Hexafluoroacetylacetone (enol) adsorbed on a-Si3N4 with an areal density of 4.3 per nm² for NH2 and 4.3 per nm² for NH (1.16 nm² surface unit cell, gas-phase pressure of 10 Pa) was studied in transition-state theory on r2SCAN+rVV10 (remark: not checked against measurements; one patch of a glass that a learned potential made; the slab has a lower form), where its log10 of the equilibrium fractional coverage of the molecular (non-dissociated) precursor state at 250 °C, ignoring its reactions equals -6.6.
Within r2SCAN+rVV10 with HSE06 band edges, a hydrogen-on-selenium substitution in wurtzite cadmium selenide in P6_3mc (remark: this method missed its lab check) is found to have a highest stable charge state of 1 e and a lowest stable charge state of 0.00 e.
Within DFT-HSE06, a substitutional copper impurity in silicon (Si) (total magnetization (μB): 1 for q = 0, 0 for q = -1) (remark: the spin is unsure) is found to have an acceptor ionization energy (0/1-) of 0.46 eV and a charge-state transition level (0/1-) under the CBM of 0.68 eV. When Si (Fd-3m) is measured, the defect level above the valence band is 0.24 eV (for Cu, acceptor, atomic configuration uncertain, Hall effect or DLTS).
Within r2SCAN+rVV10, a 6-atom Au cluster on bare WC(0001), ending in W (lowest heaped or upright form) is found to have a minimum Au-Au interatomic distance in the cluster of 2.67 Å, a shortest bond length to surface W of 2.66 Å, a sum of the Bader charges of the cluster atoms of -2.59 e, a μ_spin(cluster), Hirshfeld of 0.0 μB and a cluster adhesion energy referenced to the unrelaxed gas-phase cluster in its supported shape (positive means bound) of 14.18 eV.
the isolated neutral F–Ar diatomic system (lowest state found, impact parameter b = 0, vs. Ecm) was studied in scalar-relativistic Hartree-Fock (remark: not checked against measurements), where its turning-point distance for a collision energy of 1000 eV equals 0.3598 Å and its turning-point distance for a collision energy of 3000 eV equals 0.2204 Å.
the isolated neutral C–Y diatomic system (lowest electronic state located, positive if the negative end points away from Y) was studied in scalar-relativistic r2SCAN, where its electric dipole moment at an internuclear distance of 1.5 Å equals 5.54 D and its electric dipole moment at an internuclear distance of 1.6 Å equals 5.85 D.
The reaction C6H6N* + H2O → aniline + OH* at a full inhibitor layer of aniline (bound by aniline → C6H6N* + ½ H2; 2.0 per nm²) on clean (0001) facet of Co (in-plane cell area 1.47 nm²) was studied in RPBE//r2SCAN+rVV10 (remark: r2SCAN+rVV10 missed its lab check on layers' densities and losses; an unconfirmed saddle; the reference surface isn't in its lowest form; the saddle covers only part of the step; the top comes before the co-reactant splits), where its TS energy relative to separated reactants equals -0.01 eV.
hexagonal rhenium diboride in P6_3/mmc was studied in DFT-r2SCAN (remark: not checked against measurements), where its a-axis ρ₀λ figure of merit in the constant-mean-free-path approximation equals 17.7 ×10⁻¹⁶ Ω m², its ρλ along the c axis at constant λ equals 6.33 ×10⁻¹⁶ Ω m² and its direction-averaged ρ₀λ product (constant mean free path approximation) equals 11.1 ×10⁻¹⁶ Ω m².
initially bare Rh(111), after adsorbing 1.3 H per nm² (0.75 nm² cell) was studied in r2SCAN+rVV10 (remark: from a provisional projection; its electronic state is in doubt; r2SCAN+rVV10's magnetism here may be an artefact), where its mean ICOHP per H–Rh bond for H adsorbed in an fcc hollow and coordinated to 3 Rh equals -1.64 eV and its average order of the H–Rh bonds as given by ICOBI for added hydrogen occupying an fcc hollow and attached to 3 Rh equals 0.24.
Within HSE06 on r2SCAN+rVV10 geometries, a freestanding anatase-phase (I41/amd) TiO2 nanosheet with (112) faces and 3 cation layers (before adsorption) (remark: not checked against measurements) is found to have a γ_surf (mean of both faces) of 0.84 J/m² and an absolute difference in E_vac between the top and bottom surfaces of 0.00 eV.
A gallium-on-copper substitution in cuprite cuprous oxide was studied in r2SCAN with HSE06 band edges (remark: a further charge may be stable), where its lowest stable charge state equals 0.00 e.
Within HISS, the N-for-O substitution in amorphous In-Zn oxide with 1 In to every 5 Zn (on a fourfold O site with Zn (2.00, 2.11 Å) and In (2.15, 2.21 Å) neighbors in the pristine host, Fermi energy at the conduction band edge, with respect to ½N2 and ½O2) (remark: a learned potential made the glass; not checked against measurements, and a related check on crystals missed; one site in one model) is found to have an E^f (q = +1) of 5.57 eV and an E^f (q = -1) of 4.04 eV.
Within DFT-r2SCAN, an O atom (bonded to 3 In and 1 Zn at 2.02 to 2.26 Å) (the 2nd highest in coupling of 3 such) in amorphous mixed oxide of indium, gallium and zinc in the atomic proportions 3:1:2 (defect-free, melt-quenched sample 4) (remark: such values missed their lab check; a learned potential made the glass) is found to have a ¹⁷O NMR quadrupolar coupling parameter C_Q of 1.17 MHz and a quadrupolar asymmetry parameter ηQ of 0.33.
Within r2SCAN+SOC + Boltzmann transport with a constant mean free path, Ni11Hf9 in I4/m (cell and coordinates from the r²SCAN meta-GGA) (remark: not checked against measurements) is found to have a transverse orbital magnetoresistance Δρ/ρ at Bλ = 100 T nm (averaged over three axes) of 3.7 %, a transverse orbital magnetoresistance Δρ/ρ at Bλ = 1000 T nm (averaged over three axes) of 100 %, an orbital Δρ/ρ (B ∥ I, three-axis average, Bℓ = 100 T nm) of 1.6 % and an orbital Δρ/ρ (B ∥ I, three-axis average, Bℓ = 1000 T nm) of 29 %.
H2 dissociation (H2* → 2 H*) on Mo(110) with 2.3 preadsorbed Cp ligands per nm² (slab cell with a surface area of 1.75 nm²) was studied in rev-vdW-DF2 (remark: not checked against measurements; an adsorbed state may be short-lived), where its ΔrE for separately adsorbed species equals -0.94 eV.
Within ωB97M-V/SMD//B3LYP-D4, the aqueous oxidation of the Si-H bond of Si(OSiH3)2(SiH3)-H (a cluster model of silicon's native oxide) by HO2⁻ (microsolvated by 3 additional H2O, c(etchant) = 1 mol/L, oxidation in multiple steps) (remark: this method missed its lab check) is found to have an overall free-energy barrier ΔG‡ (25 °C, largest climb from the reactants or any earlier minimum) of 57.1 kJ mol⁻¹, a decadic logarithm of the Eyring–Polanyi rate per bond in s⁻¹ at 25 °C with etchant at 1 mol dm⁻³ of 2.8 and a log_10 of the per-bond second-order Eyring rate constant (M⁻¹ s⁻¹) at 25 °C in the dilute limit of 4.3.
Within rev-vdW-DF2//r2SCAN+rVV10, the reaction O-Mo(NMe2)3* + H2O → O-Mo(NMe2)2(OH)* + HNMe2 (co-reactant's ligand exchange; following O-H* + Mo(NMe2)4 → O-Mo(NMe2)3* + HNMe2; the grafted Mo is bonded to one O of the surface) on hydroxylated α-cristobalite SiO2(101) with 4.9 single silanols per nm² (in-plane supercell area 1.63 nm²) (remark: not checked against measurements) is found to have an adsorption energy prior to reaction, negative for binding of -0.60 eV and a reaction energy with both reactants and products at infinite separation of 0.18 eV.
the gas-phase dissociative electron attachment e⁻ + Co(CO)(NO)(NCMe) → Co(NO)(NCMe)⁻ + CO (NCMe: acetonitrile) was studied in PBE0-D3(BJ)//ωB97X-D3(BJ) (remark: not checked against measurements), where its Eth (thermochemical, 0 K) equals 0.41 eV.
Within r2SCAN with half a core hole, an O atom (neighbours Ga at 1.89 Å (which has 3 O), Zn at 1.98 Å (4 O), Zn at 2.07 Å (4 O), In at 2.27 Å (6 O); 2.43 Å from the defect) at an O vacancy (charge 0; the missing O was bonded to 2 Ga and 1 Zn; nearest metals Ga at 1.4 Å, Ga at 1.4 Å, Zn at 2.1 Å, In at 3.1 Å and Zn at 3.2 Å) in amorphous In-Ga-Zn oxide (In:Ga:Zn = 1:1:2) (1 eV broadening, energy scale calibrated to ZnO's measured peak) (remark: not checked against measurements; a learned potential made the glass) is found to have an O K-edge absorption cross section at the 1st of 3 peaks of 1.00 Mb, a σ_peak (O K-edge, 2nd of 3 peaks) of 0.99 Mb and a σ_peak (O K-edge XAS, peak 3 of 3) of 0.57 Mb.
Within r2SCAN+rVV10, one H2 molecule in amorphous silicon oxycarbide with 9% C and no H (modelled as Si42C10O64) (at one cell's lowest site, centred 3.05 Å from the nearest atom of the undisturbed glass, closest contact H to O 2.75 Å) (remark: not checked against measurements; the glass is a bond-switching model) is found to have an energy of solution from the gas phase (negative if energetically favourable) of -0.12 eV and a zero-point vibrational energy (ZPVE) correction to the solution energy of 0.05 eV.
Within HSE06 on r2SCAN geometries, an O atom (bonded to 1 In, 1 Ga and 1 Zn at 1.78 to 2.13 Å) in low-density a-InGaZnO4 model with ρ = 4.75 g·cm⁻³ (defect-free, melt-quenched sample 6) (remark: such values missed their lab check; a learned potential made the glass) is found to have a ¹⁷O NMR quadrupolar coupling parameter C_Q of 5.38 MHz.
Within G0W0 from r2SCAN + r2SCAN relaxation energies, an arsenic interstitial defect in silicon carbodiimide nitride (Si2CN4) in Aea2 (remark: a lower state may be missing; an unsure finite-size correction; the host's gap may be too narrow; not converged with the cell's size; not checked against measurements) is found to have a charge-state transition level (3+/2+) referenced to the VBM of 1.25 eV and a charge-state transition level (2+/1+) referenced to the VBM of 1.64 eV.
Within transition-state theory on rev-vdW-DF2//r2SCAN+rVV10, the reaction PH3(g) → PH2* + H* (dissociative adsorption) at the two atoms of one dimer (bare Ge and bare Ge) on clean Si0.5Ge0.5(001)-(2×1), coherently strained to the Si lattice constant (−2.0%) (in-plane supercell area 2.36 nm²) (remark: r2SCAN+rVV10 missed its lab check on barriers; one random arrangement of the alloy) is found to have a log10 of the reaction rate per free site in s⁻¹ from the gas at 1 Torr and 400 °C of 1.3, a log10 of the reaction rate per free site in s⁻¹ from the gas at 1 Torr and 600 °C of 1.6, a log10 of the reaction rate per free site in s⁻¹ from the gas at 1 Torr and 800 °C of 1.8 and a log10 of the reaction rate per free site in s⁻¹ from the gas at 1 Torr and 1000 °C of 2.0.
Within ωB97M-V/SMD//B3LYP-D4 with no outer waters, [TaO(OH)5]2− in water (oct., spin mult. 1) is found to have a highest occupied orbital eigenvalue εH of -9.617 eV, an energy of the lowest unoccupied molecular orbital (which may be diffuse) of 0.938 eV, a ΔG_solv (implicit solvent) of -938.2 kJ mol⁻¹ and a dipole moment μ about the centre of mass of 7.59 D.